Computed values

formula & symmetry & case & theory & remark & result \\
\hline
Zr5Si4 & R-3m & +2.25% biaxial strain in the (0001) plane & PET-OMAD-S (machine-learned potential) & - & E(ε) − E(0) 3.833 meV/atom; avg. in-plane stress (+ = tension) 1.254 GPa \\
C13H16Ru & P212121 & at 2 GPa & HSE06+D3 & - & longest C–X distance (X = first-shell neighbor) 1.487 Å; change in cell volume -10.94 % \\
LiIn$_{2}$Te$_{3}$I & Cm & - & HSE06 & - & ρ 4.768 g/cm3; average nearest-neighbor distance ⟨d$_{NN}$⟩ 2.771 Å; unit-cell parameter a 14.85 Å; b-axis length 4.436 Å; cell length c 7.979 Å; cell angle beta (conventional cell) 98.67 deg \\
Y$_{4}$AuZn & P4/mmm & - & SCAN & - & D(E) averaged from about 0.2 eV below to about 0.2 eV above E$_{F}$ 1.286 states/eV per atom \\
CaMg$_{5}$Se$_{6}$ & C2/m & under biaxial strain of +0.8% in the (100) plane & GLLB-SC & - & average electron effective mass 0.39 mₑ \\
Sr$_{2}$Zn$_{3}$Ga$_{4}$Si & P$\bar{4}$m2 & - & PBEsol & - & D(E) averaged from about 0.2 eV below to about 0.2 eV above E$_{F}$ 0.293 states/eV per atom \\
YFeB & P4/nmm & at 16 GPa & r2SCAN+SOC & - & D(E) averaged from about 0.2 eV below to about 0.2 eV above E$_{F}$ 0.644 states/eV per atom; largest atomic spin magnetic moment 1.186 μB; maximum on-site orbital magnetic moment (absolute value) 0.027 μB \\
K$_{4}$Ta$_{3}$NbO$_{12}$ & Im$\bar{3}$m & - & r2SCAN+rVV10 & - & calculated band gap 2.40 eV \\
Nb$_{2}$Pt$_{2}$Se$_{5}$Te$_{3}$ & P3m1 & - & HSE06 & doubtful: it includes the strain energy of another functional's geometry & E$_{f}$ -0.53 eV per atom \\
Ga2AlAs3 & Cmc21 & -1.5% uniaxial strain along [100], other dimensions held & HSE06 & - & calculated band gap 1.84 eV \\
CaK2I4 & C2/m & on the lattice of CaTl2I4 & WC & - & calculated band gap 3.42 eV \\
Cs2MoI3Br3 & P-3m1 & - & PBEsol & - & average volume per atom 36.8 A^3/atom \\